## Sr3GeO (Pnma)
DFT-r2SCAN results
longest Ge bond length in the first coordination shell: 3.555 Å

## Cu₂GeTe₃ (Imm2), -0.5% [001] uniaxial strain
DFT-r2SCAN results
longest Ge bond length in the first coordination shell: 2.710 Å

## Pd₈AuGe₂ (C2/m), +3% biaxial strain parallel to (001)
DFT-r2SCAN results
longest Ge bond length in the first coordination shell: 2.735 Å
lattice strain perpendicular to the (001) planes: -3.185 %

## Cs₃AuGe₄ (Pmmn), -1% [010] uniaxial strain
DFT-r2SCAN results
longest Ge bond length in the first coordination shell: 2.737 Å
⟨ε_⊥⟩: 0.207 %

## RuNi₃Ge₂Si₂ (Amm2), -2% [010] uniaxial strain
DFT-r2SCAN results
longest Ge bond length in the first coordination shell: 2.774 Å
⟨ε_⊥⟩: 0.948 %

## Zr3Ge4 (Cmcm), -1% biaxial strain in the (100) plane
DFT-r2SCAN results
longest Ge bond length in the first coordination shell: 2.986 Å
lattice strain perpendicular to the (100) planes: 0.828 %

## TiMoGe (Pnma), +1% uniaxial strain along [010]
DFT-r2SCAN results
longest Ge bond length in the first coordination shell: 2.822 Å
⟨ε_⊥⟩: -0.315 %

## Hf₂PtGe (P2₁/m), +1.5% biaxial strain parallel to (001)
DFT-r2SCAN results
longest Ge bond length in the first coordination shell: 3.041 Å
lattice strain perpendicular to the (001) planes: -1.847 %

## GeH₃Cl (Cmc2₁), under 4 GPa pressure
HSE06+D3 results
longest Ge bond length in the first coordination shell: 1.505 Å
dilatation ΔV/V: -24.07 %

## Ag₃GeS₄ (Pmn2₁), +1% [001] uniaxial strain
DFT-r2SCAN results
longest Ge bond length in the first coordination shell: 2.238 Å
⟨ε_⊥⟩: -0.422 %

## NbGe (Immm), -0.75% [100] uniaxial strain
DFT-r2SCAN results
longest Ge bond length in the first coordination shell: 2.724 Å
⟨ε_⊥⟩: 0.150 %

## Cu₂CdGeS₂Te₂ (Ama2), +2.4% biaxial strain parallel to (100)
DFT-r2SCAN results
longest Ge bond length in the first coordination shell: 2.637 Å
lattice strain perpendicular to the (100) planes: -1.804 %

## Pb₂SiGe₂ (Cm), +2% [100] uniaxial strain
DFT-r2SCAN results
longest Ge bond length in the first coordination shell: 2.818 Å
⟨ε_⊥⟩: -0.504 %

## Ge₅Si₄C (Imm2), +1.5% biaxial strain parallel to (001)
DFT-r2SCAN results
longest Ge bond length in the first coordination shell: 2.413 Å
lattice strain perpendicular to the (001) planes: -1.082 %

## PdCo2PtGe2 (Amm2)
DFT-PBEsol results
longest Ge bond length in the first coordination shell: 2.936 Å

## SnIn₂GeP₄ (Fmm2), -3% biaxial strain parallel to (001)
DFT-r2SCAN results
longest Ge bond length in the first coordination shell: 2.347 Å
lattice strain perpendicular to the (001) planes: 4.496 %

## SnGe₃Te₄ (Pmmm), under 0.5 GPa pressure
DFT-r2SCAN results
longest Ge bond length in the first coordination shell: 3.046 Å
dilatation ΔV/V: -0.948 %

## Al4ZrGeS10 (Amm2), -1% biaxial strain in the (100) plane
DFT-r2SCAN results
longest Ge bond length in the first coordination shell: 2.575 Å
lattice strain perpendicular to the (100) planes: 0.837 %

## NiIrGe₂ (P2₁/c), -1.5% biaxial strain parallel to (001)
DFT-r2SCAN results
longest Ge bond length in the first coordination shell: 2.961 Å
lattice strain perpendicular to the (001) planes: 1.315 %

## SnSi₃C₂Ge₂ (Cm), under 3 GPa pressure
DFT-r2SCAN results
longest Ge bond length in the first coordination shell: 2.732 Å
dilatation ΔV/V: -2.813 %

## Cu₂ZnGeS₄ (Ama2)
DFT-HSE06 results
longest Ge bond length in the first coordination shell: 2.285 Å

## GeSi6C (Amm2), +0.75% uniaxial strain along [001]
DFT-r2SCAN results
longest Ge bond length in the first coordination shell: 2.369 Å
⟨ε_⊥⟩: -0.194 %

## Sn₂Ge₃Se₂Te₃ (Imm2), +1.5% [001] uniaxial strain
DFT-r2SCAN results
longest Ge bond length in the first coordination shell: 3.630 Å
⟨ε_⊥⟩: -0.277 %

## Ti₂MoGe₂Si₄ (C222), +1.5% biaxial strain parallel to (100)
DFT-r2SCAN results
longest Ge bond length in the first coordination shell: 2.799 Å
lattice strain perpendicular to the (100) planes: -0.548 %